First-principles data

otherwise H-covered Si(001)-2×1, band of the Ge-Si stretch of SiH3 bonded to Ge (mixed with the motion of the slab's own bonds; one mode per cell) at the reacting site after the step SiH3Cl(g) → SiH3* + Cl* (at the two atoms of one dimer (bare Ge and bare Ge)), 2.4 nm² cell / DFT-PBEsol (remark: the product may have lower forms) / wave number (harmonic) 342 1/cm